First-principles data

crystal & symmetry & system & method & remark & result \\
\hline
zincblende Ge$_{0.5}$Si$_{0.5}$ & F-43m & $\mathrm{H_{Ge}}$ & HSE06 & - & PL band width W(300 K) for electron capture by the 0 state 0.33 eV \\
rutile (TiO$_{2}$) & - & $\mathrm{P_{Ti}}$ & HSE06 & this method missed its lab check on levels & emission bandwidth at 300 K for hole capture by a center of charge 0 0.67 eV \\
alpha-Ga$_{2}$O$_{3}$ & - & $\mathrm{W_{Ga}}$ & DD-RSH-CAM & - & emission bandwidth at 300 K for hole capture by a center of charge +2 0.78 eV \\
tetragonal perovskite PbTiO$_{3}$ & - & $\mathrm{Co_{Pb}}$ & DD-RSH-CAM & this method missed its lab check on levels & emission bandwidth at 300 K for hole capture by a center of charge -1 0.73 eV \\
rocksalt MgO & - & $\mathrm{Cr_{i}}$ & DD-RSH-CAM & a lower state may be missing; the guest may have taken a host atom's site; this method missed its lab check on levels & PL band width W(300 K) for electron capture by the +3 state 0.98 eV \\
ZnInGaO$_{4}$ & R3m & $\mathrm{La_{Ga}}$ & DD-RSH-CAM & - & PL band width W(300 K) for electron capture by the +1 state 0.75 eV \\
ferroelectric orthorhombic HfO$_{2}$ & - & $\mathrm{N_{O}}$, on the 4a site with 3 Hf + 1 O neighbours at a mean 2.21 Å & HSE06 & not checked against measurements & PL band width W(300 K) for electron capture by the 0 state 0.68 eV \\
zincblende GaAs & - & $\mathrm{Mo_{i}}$ & HSE06 & a lower state may be missing; this method missed its lab check on levels & emission bandwidth at 300 K for hole capture by a center of charge 0 0.23 eV \\